At the r²SCAN level, the Al-Ti pair (Al on Ru's site and Ti on Ru's site) in Ru (space group P63/mmc) (supercell of 96 sites, pair distance 3.77 Å, ideal sites 3.79 Å apart, 4 shared host neighbours) (remark: this method missed its lab check on indium's pairs in Cu and Ag) shows a binding energy (positive if they attract) of -0.034 eV. At the r²SCAN level, the Mg-Mg pair (Mg on Cu's site) in Cu (space group Fm-3m) (supercell of 108 sites, pair distance 2.71 Å, ideal sites 2.53 Å apart, 4 shared host neighbours) (remark: this method missed its lab check on indium's pairs in Cu and Ag) shows a binding energy (positive if they attract) of -0.150 eV. At the RPBE on rescaled r²SCAN geometries level, the F-O pair (F off-centre on a vacant Ir site and O off-centre on a vacant Ir site) in Ir (space group Fm-3m) (108-atom supercell, d(F–O) = 2.28 Å, site separation 2.72 Å, no common host neighbours, F coordinated by 2 Ir, O by 3 Ir) (remark: the same calculation in r2SCAN missed its lab check on indium's pairs in Cu and Ag; may include binding to the vacancies beside the guests; the interaction reaches far, so further shells and periodic images may matter) shows a binding energy (positive if they attract) of 1.380 eV.